Computed values

| crystal | space group | method | ΔHf [eV/atom] |
|---|---|---|---|
| InGa2As2Sb | P3m1 | PET-OMAD-S (machine-learned potential) | -0.2 |
| CoNiSi4 | R-3m | DFT (LDA) | -0.6 |